compound  symmetry  case  method  softest optical mode frequency at q = 0 (negative if unstable) [cm⁻¹]
MoSTe  -  sheet, +2% biaxial strain in its plane  PBEsol  161.3
Al8BGe5  R-3m  -  PET-OMat-S (machine-learned potential)  22.69